Simulation summary

Experiment gives undoped ZnSnP2 (I-42d) a band gap of 1.66 eV. According to WC, Si substituting for Sn in chalcopyrite ZnSnP2 (I-42d) (1 in 8) has a calculated largest energy gap near the Fermi level of 1.104 eV and a calculated gap between the highest occupied and lowest unoccupied levels of 1.104 eV.
According to optB86b-vdW, the (001) facet of RuSeTe (P21/c, No. 14) (12.3 Å film) has an electron affinity χ of 4.3 eV.
According to DFT-r2SCAN, BaCuCrTe3 (P21/m, No. 11) has a mean bond length at the Te site for 3-fold coordination of 2.740 Å.
At the DFT-PBEsol level, BaIr (P63/mmc, No. 194) shows a ΔH_f of -0.1 eV atom⁻¹.
At the DFT-HSE06 level, the (11-20) surface of Th2N2S (P-3m1) (15.9 Å film) shows an electron affinity χ of 1.8 eV.
At the HSE12s level, NaRhS2 (P-3m1, No. 164) shows an average volume per atom of 18 Å3/atom.
According to PBEsol+DMFT, Ti2Cu3NiAl2 (Pn-3m, No. 224) has a long-time d-shell moment in the paramagnet (maximum over sites) of 0.097 Bohr magnetons, a maximum equal-time d-shell moment of 1.643 Bohr magnetons and a quasiparticle mass enhancement of 1.166.
According to PBEsol+D3(BJ), Zn-site Sb (next to 4 S) in Zn3S2Se (P31m, No. 157) (5.56% Sb) has a cell spin magnetic moment of 1 Bohr magnetons and a largest local spin magnetic moment μ_spin of 0.560 Bohr magnetons.